formula  theory  remark  electronic dielectric constant  static dielectric constant
amorphous Si-doped ZrO<sub>2</sub> (21 cation % Si)  r2SCAN+rVV10  a learned potential made the glass  4.21  19.7
amorphous Si55K30B15 oxide  r2SCAN+rVV10  a learned potential made the glass  2.21  5.84
amorphous As31Ge16Se53  r2SCAN+rVV10  a learned potential made the glass  7.86  11.1
amorphous tantalum bismuth oxide (Ta<sub>0.57</sub>Bi<sub>0.43</sub>O<sub>2.07</sub>)  r2SCAN+rVV10  a learned potential made the glass  4.79  29.2
amorphous Ta58Pb42 oxide  r2SCAN+rVV10  a learned potential made the glass  4.50  24.3
amorphous zirconium lanthanum hafnium niobium oxide (Zr<sub>0.38</sub>La<sub>0.29</sub>Hf<sub>0.19</sub>Nb<sub>0.14</sub>O<sub>1.925</sub>)  r2SCAN+rVV10  a learned potential made the glass  4.53  25.1
amorphous zirconium lanthanum hafnium oxide (Zr<sub>0.54</sub>La<sub>0.31</sub>Hf<sub>0.15</sub>O<sub>1.845</sub>)  r2SCAN+rVV10  a learned potential made the glass  4.42  23.8
amorphous B<sub>0.705</sub>N<sub>0.295</sub>:H (22 at.% H, ρ = 2.413 g/cm³)  r2SCAN+rVV10  a learned potential made the glass  7.02  10.2